When Au at the Zr position in m-ZrO2 (charge +1, atom: Au with 6 O at 1.97 to 2.10 Å, part of the defect) is calculated with PBEsol ΔSCF on r²SCAN geometries (remark: such values missed their lab check, which had only other elements; the frozen core may make Au's shifts too large; less sure, as charge may have moved towards the hole), the Au 4f core-level shift with respect to Au_Zr in the -3 charge state is 4.40 eV.